BaC4 (Cmcm) by r²SCAN => magnetic moment per atom 0.00 μB per atom
CaCd2P2 (P-3m1) by HSE06 => magnetic moment per atom 0.00 μB per atom
K2NiF4-type Ca2GeO4 (I4/mmm) by r²SCAN => magnetic moment per atom 0.00 μB per atom
RbSmPb (Pnma) by r²SCAN (remark: 4f moments left out) => magnetic moment per atom 0.00 μB per atom